La<sub>8</sub>LuSc<sub>7</sub>O<sub>24</sub> (space group P-1, no. 2)
functional: HSE06
calculated band gap: 5.88 eV